Simulation summary

Formula, Symmetry, Case, Theory, Remark, Result
amorphous gallium zinc oxide with an atomic Ga:Zn ratio of 5:1, -, "Ga atom (neighbours O at 1.81, 1.84, 1.85 and 1.86 Å; nearest metal Ga at 2.82 Å; 2.36 Å from the defect) at an O vacancy holding two H (charge +1; as two H on metals; the missing O was bonded to 2 Ga and 2 Zn; nearest metals Ga at 2.0 Å, Zn at 2.0 Å, Zn at 2.3 Å, Ga at 2.4 Å and Ga at 3.3 Å)", LAK on r2SCAN geometries, a learned potential made the glass; this form is never the stable one in HSE06, net s spin on the atom (in its PAW sphere) -0.001 electrons; net p spin on the atom (in its PAW sphere) -0.002 electrons; net d spin on the atom (in its PAW sphere) 0.002 electrons
SiH3SiH dissociation into SiH3 and SiH on the Si-terminated (011) surface of MnP-type RhSi (lattice axes b < a < c), -, -, RPBE//rev-vdW-DF2, not checked against measurements, reaction energy (each species adsorbed separately) -0.42 eV
SiCl3N(C(CH3)(NCH(CH3)2))(CH(CH3)2)* → iPr-amd* + SiCl3* on the Si-terminated NiSi2(111) surface, -, "iPr-amd: N,N'-diisopropylacetamidinate", r2SCAN+rVV10//rev-vdW-DF2, "not checked against measurements; a lower, chelated state may have been missed", reaction energy (each species adsorbed separately) -1.46 eV
rutile TiO2 with 2 Al for Ti and 1 O vacancy in 16 formula units, -, "lowest arrangement found, (110) film strained 50% of the way to the lattice of SnO2, space group Cm, the ideal rutile cell's axes a ≤ b", PBEsol on r2SCAN+rVV10 geometries, not checked against measurements; the rutile cell can't hold a distortion that may lower it; for one orientation of the dopants, mean Born effective charge of Al along a 4.01 e; mean Born effective charge of Al along b 4.01 e; mean Born effective charge of Al along c 3.63 e; mean Born effective charge of Ti along a 5.41 e; mean Born effective charge of Ti along b 5.41 e; mean Born effective charge of Ti along c 6.40 e
wurtzite ZnO, P6_3mc, "N at an interstitial site, q = +2, S = 1/2, approximate Cs symmetry", hybrid DFT (HSE06), this charge is never the stable one, net spin on all the N atoms 0.66 electrons; net spin on all the O atoms 0.32 electrons; net spin on all the Zn atoms 0.03 electrons
gas-phase electron-impact dissociative ionization As(SiH3)2 + e⁻ → SiH3⁺ + As(SiH3) + 2e⁻, -, -, B2GP-PLYP-D3(BJ)//ωB97X-D3(BJ), not checked against measurements, thermochemical threshold energy at 0 K 10.67 eV
CoCp2 adsorbed on β-Si3N4(0001) with 6.0 F and 6.0 NH per nm², -, "coverage 0.67 × 10¹⁴ cm⁻², molecular state", r2SCAN+rVV10, -, net Bader charge on the adsorbate 0.04 e; vacuum level shift on adsorption -0.16 eV; magnitude of the adsorbate's Hirshfeld spin moment 0.99 μB
"amorphous multicomponent oxide with In, Ga and Zn cations in a mole ratio of 1:1:4", -, "H atom (neighbours Zn at 1.67 Å (which has 3 O), Zn at 1.69 Å (3 O); nearest O at 2.77 and 2.90 Å) at an O vacancy holding two H (charge +2; as one H on metal and a hydroxyl; the missing O was bonded to 1 In and 3 Zn; nearest metals Zn at 1.9 Å, Zn at 2.0 Å, Zn at 2.4 Å, In at 2.6 Å and Ga at 3.1 Å)", DFT (r2SCAN), "such values missed their lab check, which had only other elements; a learned potential made the glass", quadrupole coupling C_Q of ²H 0.051 MHz; field-gradient asymmetry η 0.72